Calculated properties

BaZn2P2 in P-3m1, No. 164
functional: DFT (r2SCAN)
Raman scattering efficiency of the strongest peak above 50 cm⁻¹: 3253.7 10⁻⁹ per cm and steradian
total Raman efficiency S_tot for shifts above 50 cm⁻¹ without LO lines: 6287.1 10⁻⁹ per cm and steradian
strongest-peak-to-total Raman area ratio A_peak/A_total: 52 %
maximum phonon frequency ω_max at the Gamma point (no NAC): 301 cm^-1

SrLaVO5 in P21/c
functional: DFT (r2SCAN)
Raman scattering efficiency of the strongest peak above 50 cm⁻¹: 118.2 10⁻⁹ per cm and steradian
total Raman efficiency S_tot for shifts above 50 cm⁻¹ without LO lines: 830.4 10⁻⁹ per cm and steradian
strongest-peak-to-total Raman area ratio A_peak/A_total: 14 %
maximum phonon frequency ω_max at the Gamma point (no NAC): 929 cm^-1